At the r2SCAN-D4//ωB97X-D3(BJ) level, the protolytic ligand substitution of MoCl4(g) with (CH3)2NNH2(g) that produces Mo(CH3N(CH3)NH)Cl3(g) and releases HCl(g) (remark: the same calculation in ωB97M-V missed its lab check on transition metals' reaction enthalpies) shows a ΔrH(298 K) of -17.2 kJ mol⁻¹.

At the rev-vdW-DF2//PBE0-D3(BJ) level, the gas-phase reaction SiBr3I → SiBr2I + Br (remark: not checked against measurements) shows a ΔrH(298 K) of 338.2 kJ mol⁻¹.